When caesium copper trichloride (CsCuCl$_{3}$) (P$\bar{3}$) is calculated with r²SCAN+rVV10, the formation energy is -1.38 eV/atom.
When Ta$_{3}$Ni intermetallic (Pm$\bar{3}$n) is calculated with DFT-PBE, the formation energy is -0.09 eV/atom.